Calculations on trigonal AgPd2H2 in #164 with PBEsol with the coupling to phonons yield a Sommerfeld coefficient γ of 4.27 mJ/(mol K²).